Simulation summary

formula	functional	remark	result
the reaction CCHOH* → CHC* + OH* on Ru(0001)	harmonic transition-state theory on r2SCAN+rVV10//rev-vdW-DF2	the same calculation in rev-vdW-DF2 missed its lab check on barriers	base-10 logarithm of the forward reaction rate constant in s⁻¹ at 200 °C 6.7; base-10 logarithm of the forward reaction rate constant in s⁻¹ at 300 °C 7.8; base-10 logarithm of the forward reaction rate constant in s⁻¹ at 400 °C 8.6; log10 of the reverse rate constant in s⁻¹ at 300 °C, per site at unit coverages 0.9
H loss from cyclo[C(CHCH)CHCHCHCHCH]* to the surface, giving cyclo[C(CHCH)CCHCHCHCH]* + H*, on Mo(321)	harmonic transition-state theory on r2SCAN+rVV10//rev-vdW-DF2	the same calculation in rev-vdW-DF2 missed its lab check on barriers	base-10 logarithm of the forward reaction rate constant in s⁻¹ at 200 °C 5.6; base-10 logarithm of the forward reaction rate constant in s⁻¹ at 300 °C 6.9; base-10 logarithm of the forward reaction rate constant in s⁻¹ at 400 °C 7.8; log10 of the reverse rate constant in s⁻¹ at 300 °C, per site at unit coverages 3.7
SiI2CH3* → CH3* + SiI2* on Cu(111)	harmonic transition-state theory on rev-vdW-DF2	this method missed its lab check on barriers; the barrier may be too low, as DFT didn't follow the whole path	base-10 logarithm of the forward reaction rate constant in s⁻¹ at 200 °C -1.8; base-10 logarithm of the forward reaction rate constant in s⁻¹ at 300 °C 0.7; base-10 logarithm of the forward reaction rate constant in s⁻¹ at 400 °C 2.5; log10 of the reverse rate constant in s⁻¹ at 300 °C, per site at unit coverages 1.8
Mo(OH)_ads + H_ads -> Mo_ads + H2O_ads on Mo3Si(110) (Si-terminated)	harmonic transition-state theory on optB88-vdW//rev-vdW-DF2	the same calculation in rev-vdW-DF2 missed its lab check on barriers; the saddle is only one stage's, and another may be higher; DFT didn't follow the whole path	common logarithm of the rate constant of the forward reaction in s⁻¹ per site, at 200 °C and unit coverages -5.3; common logarithm of the rate constant of the forward reaction in s⁻¹ per site, at 300 °C and unit coverages -2.2; common logarithm of the rate constant of the forward reaction in s⁻¹ per site, at 400 °C and unit coverages 0.0; log10 of the reverse rate constant in s⁻¹ at 300 °C, per site at unit coverages 6.3
*CCHCO → *CCHC + *O over Ir(211)	harmonic transition-state theory on optB88-vdW//rev-vdW-DF2	the same calculation in rev-vdW-DF2 missed its lab check on barriers	base-10 logarithm of the forward reaction rate constant in s⁻¹ at 200 °C -5.5; base-10 logarithm of the forward reaction rate constant in s⁻¹ at 300 °C -2.4; base-10 logarithm of the forward reaction rate constant in s⁻¹ at 400 °C -0.2; log10 of the reverse rate constant in s⁻¹ at 300 °C, per site at unit coverages -2.7
scission of surface-bound Al(C2H5)3 into surface-bound Al(C2H5)2 and C2H5 on the Al/Ir termination of IrAl(110)	harmonic transition-state theory on optB88-vdW//rev-vdW-DF2	the same calculation in rev-vdW-DF2 missed its lab check on barriers; a bond is so stretched that an adsorbate may be little more than its pieces; it probably has a faster way to split; no saddle, as the path falls straight to the products	base-10 logarithm of the forward reaction rate constant in s⁻¹ at 200 °C 12.8; base-10 logarithm of the forward reaction rate constant in s⁻¹ at 300 °C 12.7; base-10 logarithm of the forward reaction rate constant in s⁻¹ at 400 °C 12.6
elementary step MoN(PF3)2* → Mo(PF3)2* + N* over Mo/N-terminated β-Mo2N(001)	harmonic transition-state theory on r2SCAN+rVV10//rev-vdW-DF2	the same calculation in rev-vdW-DF2 missed its lab check on barriers	base-10 logarithm of the forward reaction rate constant in s⁻¹ at 200 °C 8.7; base-10 logarithm of the forward reaction rate constant in s⁻¹ at 300 °C 9.4; base-10 logarithm of the forward reaction rate constant in s⁻¹ at 400 °C 9.8; log10 of the reverse rate constant in s⁻¹ at 300 °C, per site at unit coverages 6.7
bond scission in SiH3N(CH3)2* to give N(CH3)2* and SiH3* on ZrSi2(021) with Si termination (axis convention c < a < b)	harmonic transition-state theory on optB88-vdW//rev-vdW-DF2	the same calculation in rev-vdW-DF2 missed its lab check on barriers; the path may rise further; only an estimate, as no saddle converged	base-10 logarithm of the forward reaction rate constant in s⁻¹ at 200 °C 11.1; base-10 logarithm of the forward reaction rate constant in s⁻¹ at 300 °C 11.5; base-10 logarithm of the forward reaction rate constant in s⁻¹ at 400 °C 11.7; log10 of the reverse rate constant in s⁻¹ at 300 °C, per site at unit coverages 0.3; log10 of the reaction probability per incident gas molecule at 300 °C 0.0